At the hybrid DFT (HSE06) level, K2MgNb4O8 in R-3m shows a computed least direct gap of 2.39 eV, a density of 5.46 g/cm³ and an energy above competing phases of 82 meV/atom. At the r2SCAN with independent particles and HSE06's gap, at long wavelengths level, LiCaBr3Cl2 in Pnma (gap: HSE06, wavelength: 589, thickness: 500) shows a long-wave refractive index by independent particles of 2.11 and a long-wave birefringence by independent particles of 1.091. According to r2SCAN+rVV10, the monoclinic GeSiB5(201) surface in No. 8 (remark: may be polar) has a surface energy of 2.42 J/m². According to HSEsol, triclinic Cu2Hg3Ga2S2Cl6 in No. 2 has a computed least direct gap of 2.56 eV, a computed band gap with spin-orbit coupling of 2.60 eV, a density of 4.56 g/cm³ and an energy above competing phases of 33 meV/atom.